Calculated properties

* AlCu (C2/m), F interstitial defect neighboring a missing Cu atom (F$_\text{i}$–V$_\text{Cu}$), V_Cu(4i) whose nearest neighbor is Al at 2.38 Å, β = 125°: PBEsol + defect scattering theory (remark: not checked against measurements) residual resistivity in the dilute limit (averaged over directions) 15.2 μΩ cm per at.%